First-principles data

## MgSnI4 (space group P-3m1)
G0W0 from r2SCAN results
computed minimum direct gap minus fundamental gap from G0W0, excluding exciton binding: 0.02 eV

## cadmium chloride (space group No. 164)
G0W0 from r2SCAN results
computed minimum direct gap minus fundamental gap from G0W0, excluding exciton binding: 0.14 eV

## lead iodide (space group No. 160)
G0W0 from r2SCAN results
computed minimum direct gap minus fundamental gap from G0W0, excluding exciton binding: 0.27 eV

## KLuO2 (space group No. 166)
G0W0 from r2SCAN results
computed minimum direct gap minus fundamental gap from G0W0, excluding exciton binding: 0.00 eV